Simulation summary

compound & symmetry & case & theory & a-axis length [angstrom] & unit cell dimension b [angstrom] & length of lattice vector c [angstrom] & crystallographic density D$_{x}$ [g/cc] & mean distance to the closest neighbouring atom [angstrom] & shortest Se nearest-neighbour distance [angstrom] \\
\hline
CdZn3Se3Te & Cm & -2.4% uniaxial strain along [010] & PBEsol & 15.49 & 4.019 & 7.231 & 5.610 & 2.494 & 2.450 \\